DFT results

Task: estimate the HSE06 result for AgCsAsCl6 (#5) (under uniaxial strain of -0.5% in the [001] direction) (remark: doubtful: the average over energy may be far from the value at the Fermi level itself, and can even change the other way).
Answer: DOS near E_F (about ±0.2 eV) 0.475 states/eV per atom

Q: What does PET-MAD-S 1.6 (machine-learned potential) give for Zn3La2Sr (#123) (remark: without LO-TO splitting)?
A: The highest Γ-point phonon frequency is 121 cm⁻¹.